r²SCAN predicts that the Sn–vacancy complex (Sn_Si–V_O) in alpha-quartz SiO2 (net spin 0 μB at charge +2 and 1 μB at charge +1) (remark: it has rearranged away from the named sites; one charge is never the lowest (negative U); an unsure charge correction; one vibration describes it poorly; such barriers missed their lab check, and real ones can be far lower) has a classical h⁺ capture barrier (CCD curve crossing, q_initial = +1) of 0.18 eV and a Marcus-theory energy barrier to hole capture, initial charge +1 of 0.16 eV.
HSE predicts that interstitial Ag in monoclinic HfO2 (P21/c) (net spin 1 μB at charge +2 and 0 μB at charge +1) (remark: one vibration describes it poorly; the host also self-traps holes; such barriers missed their lab check, and real ones can be far lower) has a classical h⁺ capture barrier (CCD curve crossing, q_initial = +1) of 0.00 eV and a Marcus-theory energy barrier to hole capture, initial charge +1 of 0.00 eV.
r²SCAN gives Si on N's site in wurtzite GaN (P63mc) (net spin 2 μB at charge +1 and 1 μB at charge 0) (remark: one charge is never the lowest (negative U); the same atoms are lower as another defect; the carrier changes its orbital on the way; from an extrapolated curve; such barriers missed their lab check, and real ones can be far lower) a ΔE_b for electron capture, q = +1 (classical, from potential energy curves along the configuration coordinate) of 0.66 eV and a classical h⁺ capture barrier (CCD curve crossing, q_initial = 0) of 0.04 eV.
HISS gives Re on Si's site in 4H-SiC (P63mc) (on the quasi-cubic site of Si, net spin 1 μB at charge +2 and 2 μB at charge +1) (remark: such barriers missed their lab check, and real ones can be far lower) a classical h⁺ capture barrier (CCD curve crossing, q_initial = +1) of 0.01 eV and a Marcus-theory energy barrier to hole capture, initial charge +1 of 0.01 eV.
r²SCAN predicts that the As–vacancy complex (As_Si–V_Si) in Si (net spin 1 μB at charge 0 and 0 μB at charge -1) (remark: the spin is unsure; a lower electronic state was found; such barriers missed their lab check, and real ones can be far lower) has a ΔE_b for electron capture, q = 0 (classical, from potential energy curves along the configuration coordinate) of 0.01 eV and a Marcus barrier for conduction-band electron capture by the 0 charge state of 0.00 eV.
HSE gives Rh in an interstitial position in β-Si3N4 (net spin 2 μB at charge +1 and 1 μB at charge 0) (remark: from an extrapolated curve; such barriers missed their lab check, and real ones can be far lower) a ΔE_b for electron capture, q = +1 (classical, from potential energy curves along the configuration coordinate) of 1.31 eV.
HISS predicts that the vacancy–vacancy complex (V_In–V_O) in monoclinic InGaZnO4 (P2/m, no. 10) (with its cations ordered, on the In site with 6 O neighbours at a mean 2.19 Å and the O site with 3 In + 1 Zn neighbours at a mean 2.12 Å, net spin 1 μB at charge 0 and 0 μB at charge -1) (remark: from an extrapolated curve; such barriers missed their lab check, and real ones can be far lower) has a classical h⁺ capture barrier (CCD curve crossing, q_initial = -1) of 0.04 eV.